Computed values

| formula | space group | case | functional | remark | result |
|---|---|---|---|---|---|
| an isolated pair of neutral Sc and Sr atoms | - | lowest electronic state found, spin-unrestricted | scalar-relativistic r²SCAN | - | Nα − Nβ at R = 0.7 Å 3; Nα − Nβ at R = 0.8 Å 3; Nα − Nβ at R = 0.9 Å 3; Nα − Nβ at R = 1 Å 3; Nα − Nβ at R = 1.1 Å 5; Nα − Nβ at R = 1.2 Å 3 |
| gaseous SiH2(SMe2)⁻ | - | doublet, in loosely held pieces, anion of: (dimethyl sulfide)dihydridosilicon | ωB97X-D3(BJ) | - | zero-point vibrational energy 2.412 eV |
| dissociation of adsorbed WOF into adsorbed WF and O on W(110) | - | - | RPBE//rev-vdW-DF2 | this method puts whole depositions too far uphill | energy of reaction with all species adsorbed separately -0.06 eV |
| carborundum (SiC) | F-43m, cubic | (111) CTB, rotation-type twin, boundary-to-boundary separation 35 Å | TASK on r²SCAN geometries | not checked against measurements; a shift away from the gap comes only from the repetition; not converged with the faults' spacing | computed decrease in band gap -0.051 eV; valence-band offset relative to the perfect crystal (positive when the edge is higher) 0.020 eV; conduction band minimum relative to that of the pristine bulk 0.071 eV |
| phosphorus-doped oxide (PSG) with 1 P per 8 Si (Si32P4O74 cell) | - | reaction Si-O + HBr → Si-Br + H-O of one molecule with one Si-O bond, a single typical 1.61 Å bond between the attacked Si (bound to 4 O) and the leaving O (bound to 2 Si, bond angle 158°) | transition-state theory on r²SCAN+rVV10 | not checked against measurements; the glass is a bond-switching model; no tunnelling or back reaction | log10 of the frequency factor in s⁻¹ at 900 °C, zero-point term included 11.8 |
| monoclinic gallium sesquioxide | - | gallium-site arsenic (As_Ga), charge 0, on the Ga site with 6 O at 1.94 to 2.07 Å, atom: O with 3 Ga at 1.84 to 1.97 Å and 1 As at 2.38 Å, 2.4 Å from the defect | DFT (r2SCAN) | - | ground-state q_Bader(O) -1.29 e; defect-induced change in the Bader charge on oxygen 0.02 e |
| monoclinic hafnium(IV) oxide | P2_1/c, monoclinic | hafnium-site iridium (Ir_Hf), charge -1, atom: O with 1 Ir at 2.02 Å and 2 Hf at 2.03 to 2.07 Å, 2.0 Å from the defect | DFT (r2SCAN) | - | ground-state q_Bader(O) -1.16 e; defect-induced change in the Bader charge on oxygen 0.13 e |
| dissociation of adsorbed CH3C(CH)OH into adsorbed CH2C(CH)OH and H on Ru(10-11) | - | - | rev-vdW-DF2 | - | carbon-hydrogen distance in the activated complex (bond being broken) 1.51 Å; ν‡ (magnitude of the imaginary frequency, fixed slab) 885 cm⁻¹; net QTAIM charge on the adsorbate in the transition state -0.48 e; zero-point energy contribution to the forward activation barrier -0.13 eV |
| SnCl4 on α-quartz SiO2(0001) with 9.7 geminal silanols per nm² | - | molecular adsorption, coverage 0.70 nm⁻² | r²SCAN+rVV10 in VASP | this method missed its lab check | adsorption energy, negative when adsorption is favourable -0.65 eV |
| bare (110) face of molybdenum | - | inhibitor layer of N,N-dimethylaniline (bound by PhNMe2 → C8H10N* + ½ H2), simulation cell cross-section 1.54 nm² | RPBE//r²SCAN+rVV10 | r2SCAN+rVV10 missed its lab check on layers' densities and losses; its electronic state is in doubt | reaction energy per additional molecule on increasing the coverage from 2 to 2.6 nm⁻² 2.63 eV |
| nickel monosilicide (NiSi) | Pnma, orthorhombic | vacancy-mediated Si self-diffusion jump, jump vector (-0.5, 0, 0.33) in fractional coordinates, jump length 3.16 Å | LAK + a wind-force scattering model | the same calculation in r2SCAN missed its lab check; its sign is often wrong in transition metals | electron-wind coefficient K = Z*_wind ρ for current along the jump (negative for a push along the electron flow) -40 μΩ·cm |
| amorphous silicon oxycarbide with 9% C and no H (modelled as Si42C10O64) | - | reaction Si-O + H2 → Si-H + H-O of one molecule with one Si-O bond, at one 1.63 Å bond picked as typical, with the attacked Si bonded to 4 O, and the leaving O to 2 Si at an angle of 134° to the bond | r²SCAN+rVV10 | the glass is a bond-switching model | zero-point energy correction to the pre-reaction complex energy (relative to the free gas and the empty glass) 0.14 eV; zero-point energy correction to the transition-state energy relative to the free gas and the empty glass 0.12 eV; zero-point energy correction to the reaction energy (relative to the free gas and the empty glass) 0.27 eV |
| amorphous InGaZnO4 | - | O atom (of a hydroxyl; neighbours In at 2.23 Å (which has 5 O), In at 2.31 Å (6 O), In at 2.34 Å (3 O); H at 0.977 Å; 0.98 Å from the defect) at interstitial H (charge -1; as a hydroxyl; nearest metals In at 2.5 Å, In at 2.5 Å, In at 2.6 Å, Zn at 2.9 Å and Ga at 3.1 Å) | HSE06 on r²SCAN geometries | such values missed their lab check; a learned potential made the glass; metals trap two of the electrons, and in HSE06 such forms are almost never as stable as charge +1; includes a lasting rearrangement of the glass | C_Q (e²qQ/h) of ¹⁷O -4.87 MHz; electric-field-gradient (EFG) asymmetry η 0.37 |
| Si(100)-(2×1), with one H on each dimer atom | - | surface Si atom (bonded to 3 Si, and to O and Ru of the adsorbate; 1.2 Å below the adsorbate-free surface's top heavy atom) beside reacted RuO4 (split into O2Ru (on Si) and 2 × O (on Si)), coverage 0.85 per nm² | r²SCAN+rVV10 | other products may be lower | length of the shortest silicon–silicon bond 2.34 Å; maximum bond distance r_max(Si–Si) 2.43 Å; bond length between surface Si and adsorbate O 1.73 Å; bond length between surface Si and adsorbate Ru 2.45 Å |
| gas-phase dissociative electron attachment e⁻ + MoO(acac)2 → MoO(acac)⁻ + acac | - | acac: acetylacetonato | PBE0-D3(BJ)//ωB97X-D3(BJ) | not checked against measurements | Eth (thermochemical, 0 K) 3.16 eV |
| a-Si3N4 with an areal density of 4.3 per nm² for NH2 and 4.3 per nm² for NH | - | reaction [C5H7O2]* + MoO2Cl2 → Cl* + [C5H7O2]MoO2Cl at a full inhibitor layer of acetylacetone (enol) (bound by Hacac + NH2* → C5H7O2* + NH3; 3.4 per nm²), simulation cell cross-section 1.16 nm² | HSE06-D3(BJ)//r²SCAN+rVV10 | not checked against measurements; a higher saddle may lie on the way; its edge-sharing tetrahedra may be unusually reactive; one patch of a glass that a learned potential made; the slab has a lower form | ETS − E(separated reactants) 2.56 eV; reaction barrier from the adsorbed state 3.56 eV |
| YPdGa2 | Cmcm | r2SCAN structure, axes a < c < b | PBEsol + Boltzmann transport with a constant mean free path | not checked against measurements | transverse Lorentz-force magnetoresistance Δρ/ρ (mean over three axes, B × MFP = 100 T nm) 0.86 %; transverse Lorentz-force magnetoresistance Δρ/ρ (mean over three axes, B × MFP = 1000 T nm) 27 %; longitudinal Lorentz-force magnetoresistance Δρ/ρ0 (three-axis mean, B × mean free path = 100 T nm) 0.34 %; longitudinal Lorentz-force magnetoresistance Δρ/ρ0 (three-axis mean, B × mean free path = 1000 T nm) 10 % |
| clean NiO(100) | - | reaction Ni* + Ga(CH3)3(g) → [1 Ga in Ni's place, with 1 CH3 adsorbed]* + Ni(CH3)2(g) at a top Ni atom (originally bonded to 5 O), 1.38 nm^2 surface supercell | ωB97M-V//r²SCAN+rVV10 | not checked against measurements; another spin state is close in energy | ΔE_rxn of the conversion 1.52 eV |
| fluorine-terminated TiN(111) with fluorine on every site that the next nitrogen layer would occupy | - | aniline adsorbed, simulation cell cross-section 0.93 nm² | transition-state theory on optB88-vdW//r²SCAN+rVV10 | not checked against measurements | Arrhenius activation energy Ea,des for desorption of the intact molecule, T = 250 °C 0.54 eV; log10 of the first-order rate constant for molecular desorption in s⁻¹ at 150 °C 10.1; log10 of the first-order rate constant for molecular desorption in s⁻¹ at 250 °C 11.4; log10 of the first-order rate constant for molecular desorption in s⁻¹ at 350 °C 12.2; log10 of the first-order rate constant for molecular desorption in s⁻¹ at 450 °C 12.8 |
| amorphous In-Zn oxide (In:Zn = 2:1) | - | O atom (bonded to 4 In at 2.10 to 2.20 Å), defect-free, quenched sample 1 | HSE06 on r²SCAN geometries | such values missed their lab check; a learned potential made the glass | C_Q (e²qQ/h) of ¹⁷O -2.43 MHz |
| a free-standing (001) film of 6 cation layers cut from monoclinic (P21/c) Hf0.5Zr0.5O2 | - | Hf and Zr in alternate planes, with 1 × (O replaced by 2 F) on each face per 27 Å² cell | r²SCAN+rVV10 | not checked against measurements | γ_surf (mean of both faces, relative to the crystal and free HF and H2O at 0 K) 0.12 J/m²; energy above the monoclinic bulk (space group P21/c), with HF and H2O referenced to the free molecules at 0 K 34.9 meV per cation; ΔE_bulk of the parent phase relative to the m-phase (P21/c) 0.4 meV per cation; oxygen-to-fluorine substitution energy of the bare film per O replaced by 2 F (reactant HF, byproduct H2O, negative if favorable) -2.988 eV; absolute difference in E_vac between the top and bottom surfaces 0.07 eV; Δ(E_vac − E_VBM) relative to the bare film (bulk VBM, mean of the two faces) 0.00 eV |
| Al/Ni-terminated NiAl(110) with adsorbed AlH2I | - | - | RPBE//rev-vdW-DF2 | the same calculation in rev-vdW-DF2 missed its lab check on binding energies | harmonic Gibbs free energy of adsorption at 10 Pa and 200 °C -0.12 eV; harmonic Gibbs free energy of adsorption at 10 Pa and 300 °C 0.15 eV; harmonic Gibbs free energy of adsorption at 10 Pa and 400 °C 0.41 eV |
| Si dangling bond (backed by two Si and one O) with added H near the interface of La-doped HfO2/SiO2 on Si(001) | - | top interface SiO2/Si(001), no. 1, 0.5 Å on the Si side | DFT (r2SCAN) | one site in one model; this method missed its lab check | Si-H bond length, charge state 0 1.485 Å; harmonic ν(Si-H) at charge state 0 2196 cm⁻¹; anharmonic Si-H stretch wavenumber, charge state 0 2125 cm⁻¹; Si-D stretch frequency in the harmonic approximation, charge state 0 1580 cm⁻¹; anharmonic Si-D LVM wavenumber, q = 0 1543 cm⁻¹ |
| the aqueous oxidation of the Ge-Si bond of GeH2(SiH3)-SiH3 (a cluster model of SiGe) by peracetic acid | - | 3 further explicit waters, etchant at 1 mol/L, one-step oxidation | DLPNO-CCSD(T)/CBS//B3LYP-D4 plus ωB97M-V/SMD solvation | this method missed its lab check; the change with temperature is unreliable; ωB97M-V's barriers for Ge and SiGe are far above those from measured etch rates | per-bond log10 TST rate (rate in s⁻¹) for 1 M etchant at T = 80 °C -5.6 |
| Y on Hf's site in a stack of monoclinic HfO2(001) between Ti3AlC(001) electrodes | - | 2.9 Å from the electrode's outer plane at interface 1, at a site bonded to 6 O, 7.5×10¹³ per cm² | DFT (r2SCAN) | one site in one model | Bader electrons gained by the electrode from the defect -0.13; nearest-neighbor distance of the Y atom, to O 2.16 Å; atoms-in-molecules (AIM) net charge on the yttrium atom 2.18 e |
| gaseous HfCl3(NHtBu)⁺ | - | doublet, cation of: (tert-butylamido)trichlorohafnium | ωB97X-D3(BJ) | - | shortest center-to-ligand Hf-Cl distance 2.283 Å; longest Hf(center)–Cl(ligand) distance 2.294 Å; R_Hf–N 2.207 Å; minimum bond angle θ(Cl–Hf–Cl) 112 deg; θ_max(Cl–Hf–Cl) 115 deg; smallest angle subtended at hafnium by its chlorine and nitrogen neighbours 100 deg |
| amorphous indium gallium zinc oxide with an atomic ratio of In:Ga:Zn = 2:1:1 | - | Zn atom (neighbours O at 1.91, 1.92, 1.94 and 2.04 Å; nearest metal Zn at 2.86 Å; 2.08 Å from the defect) at an O vacancy (charge +2; the missing O was bonded to 3 In and 1 Zn; nearest metals Zn at 2.1 Å, In at 2.2 Å, In at 2.8 Å, In at 2.9 Å and Ga at 3.1 Å) | HSE06 ΔSCF on r²SCAN geometries | not checked against measurements; a learned potential made the glass; includes a lasting rearrangement of the glass; without the cell's charged background, about 0.2 eV higher per unit of positive charge | Zn 2p chemical shift in binding energy, referenced to the average of all Zn sites in the defect-free film 0.47 eV |
| D019 ZrNi3 | P63/mmc | r2SCAN structure | DFT (PBEsol) | - | areal ballistic conductance for transport normal to the (0001) plane 0.376 ×10¹⁵ S/m²; areal ballistic conductance for transport normal to the (10-10) plane 0.192 ×10¹⁵ S/m²; areal ballistic conductance for transport normal to the (11-20) plane 0.193 ×10¹⁵ S/m²; areal ballistic conductance for transport normal to the (10-11) plane 0.298 ×10¹⁵ S/m² |
| hydrogenated amorphous silicon nitride (SiN:H) with 20% H (modelled as Si44N62H26) | - | reaction Si-N + HF → Si-F + H-N of one molecule with one Si-N bond, at one 1.78 Å bond picked for a low transition state, with the attacked Si bonded to 4 N, and the leaving N to 1 H and 2 Si at angles of 112° and 133° to the bond, in the product | r²SCAN+rVV10 | the glass is a bond-switching model; the attacked bond doesn't fully break | Bader effective charge of the Si being attacked 3.06 e; QTAIM charge of the leaving N atom -1.67 e; atoms-in-molecules (AIM) net charge of the molecule's fluorine -0.88 e; transferred-H Bader charge 0.46 e |
| SiH3CH2CHCH2 dissociation into CH2CHCH2 and SiH3 on the Si-terminated (011) surface of PtSi (lattice axes b < a < c) | - | - | harmonic transition-state theory on r²SCAN+rVV10//rev-vdW-DF2 | the same calculation in rev-vdW-DF2 missed its lab check on barriers | lg(k_fwd/s⁻¹) at 200 °C 1.3; lg(k_fwd/s⁻¹) at 300 °C 3.4; lg(k_fwd/s⁻¹) at 400 °C 4.9; base-10 logarithm of the per-site reverse rate constant in s⁻¹ at 300 °C and unit coverages -3.0; log10 of the probability of reaction per surface impingement from the gas at 300 °C 0.0 |
| bixbyite In2O3 | Ia-3 | N on O's site next to Zr on In's site, charge 0, on the In site with 6 O at 2.13 to 2.23 Å, atom: N with 1 Zr at 2.07 Å and 3 In at 2.13 to 2.21 Å, part of the defect | PBEsol ΔSCF on r²SCAN geometries | such values missed their lab check | N 1s BE shift referenced to the nitrogen-on-oxygen defect with charge -1 0.39 eV |
| CuCl2(001) | - | reaction Cu* + DME(g) → Cu(DME)* (DME = 1,2-dimethoxyethane) at a top Cu atom (originally bonded to 4 Cl), 1.67 nm^2 surface supercell | RPBE//r²SCAN+rVV10 | not checked against measurements; a lower magnetic state may exist; a state may be metastable; its electronic state is in doubt | ligand uptake energy (negative = exothermic) 0.96 eV |